A film with its surfaces parallel to the (001) planes of Ta (approximately 10 Å thick, with Fe on the outermost Ta sites) was studied in GGA-PBEsol, where its density of electronic states g(E) within roughly 0.2 eV on either side of the Fermi level equals 1.598 states/eV per atom, its spin polarisation near the Fermi level equals -20.21 % and its highest spin magnetic moment among all atomic sites equals 1.940 μ_B.
PtAu (P-6m2) was studied in r²SCAN, where its density of electronic states g(E) within roughly 0.2 eV on either side of the Fermi level equals 0.453 states/eV per atom and its average vF equals 8.151 10⁵ m/s.